Computed values

Q: What does r2SCAN give for cubic Ba1 Sb2 (space group Pa-3) (remark: doubtful: it includes the strain energy of another functional's geometry)?
A: The total-energy difference E − E_P21/m is 497.8 meV per atom.